Calculated properties

| compound | space group | system | method | volume per atom [Å³/atom] |
|---|---|---|---|---|
| Co₂PtMn intermetallic | Pmmm | - | GGA-PBEsol | 11.7 |
| strontium gold copper phosphide (Sr₂AuCuP₂) | P6̄m2 | - | MS0 | 22.1 |
| tin zinc selenide (SnZnSe₂) | P3m1 | at 6 GPa | PET-OMAD-S+D3(BJ) (machine-learned potential) | 22.5 |
| IrCo₅Ni₄ intermetallic | P3m1 | at 5 GPa | MACE-MPA-0 (machine-learned potential) | 11.2 |